{"compound": "cubic Ba₂BiO₆P", "space_group": "#225", "method": "r²SCAN", "bulk modulus [GPa]": 152}
{"compound": "tetragonal CdMg₂Te₄Zn", "space_group": "#121", "method": "SCAN+rVV10", "mean electron mass [electron masses]": 0.15}
{"compound": "rhombohedral At₃P", "space_group": "#148", "system": "(0001) in-plane biaxial strain of +0.75%", "method": "PET-MAD-S 1.6+D3(BJ) (machine-learned potential)", "remark": "doubtful: it relaxed to a cell whose proportions differ from the given one's by over 8%", "volume [Å³ per atom]": 43}
{"compound": "TiP", "space_group": "Fm-3m", "method": "MACE-MPA-0 (machine-learned potential)", "shear modulus (Hill average) [GPa]": 89.45, "Young's modulus (Hill average) [GPa]": 212.5, "elastic constant C11 [GPa]": 308.2, "elastic constant C12 [GPa]": 16.22, "elastic constant C44 [GPa]": 63.72, "Poisson's ratio (Hill average)": 0.188}